Calculated properties

Formula & Space group & Case & Method & Remark & Result & measured \\
\hline
In$_2$B$_2$AsBi$_3$ & No. 5 & - & SevenNet-0 (machine-learned potential) & doubtful: it relaxed to a cell whose proportions differ from the given one's by over 8%; without LO-TO splitting & top optical phonon 584 cm-1 & - \\
Ca$_2$Pd$_3$Sn$_2$ & No. 160 & - & r²SCAN+D3(BJ) & - & energy of formation -0.74 eV/atom & - \\
Ti$_2$NbSn & No. 40 & - & OFR2 & - & density of states within about 0.2 eV of the Fermi level 1.546 states/eV per atom & - \\
Co$_2$PdSn$_4$ & No. 166 & (0001) biaxial strain, ε = +0.75% & AM05 & - & density of states within about 0.2 eV of the Fermi level 0.631 states/eV per atom & - \\
LiBiTe$_2$ & No. 166 & - & PBEsol & - & lowest optical phonon at the zone centre (negative if imaginary) 65.90 cm⁻¹ & - \\
ordered MgS$_{0.8}$Te$_{0.2}$ & No. 119 & (001) biaxial strain, ε = -2% & LDA+SOC & - & calculated smallest direct gap 1.423 eV & - \\
SiBiSe$_3$ & No. 148 & - & rVV10 & - & energy of formation -0.39 eV/atom & - \\
V$_2$TaSn & No. 63 & cell parameters taken from Ti$_2$TaSn & r2SCAN & - & lowest optical phonon at the zone centre (negative if imaginary) 64.61 cm⁻¹ & - \\
CaNiSi2 & P63/mmc & - & SOGGA & - & energy of formation -0.66 eV/atom & - \\
W$_3$Se$_4$Te$_2$ & No. 164 & cell parameters taken from Zr$_3$Se$_4$Te$_2$ & rVV10 & - & density of states within about 0.2 eV of the Fermi level 0.589 states/eV per atom & - \\
stannite Cu$_2$HgSiTe$_4$ & No. 121 & - & LDA & - & volume 26.5 Å³/atom & - \\
chalcopyrite zinc tin diphosphide & No. 122 & under uniaxial strain of +1.6% in the [001] direction & CAM-B3LYP+SOC & - & calculated band gap 3.96 eV & unstrained ZnSnP2 (I-42d): band gap 1.66 eV \\